Calculated properties

formula  symmetry  case  method  shortest Ti–O bond length, q = -1 [angstrom]
Hf1 O4 Zr1  P-1  Ti interstitial (Ti(i)), alloy with an ordered atomic arrangement  HSE06  2.04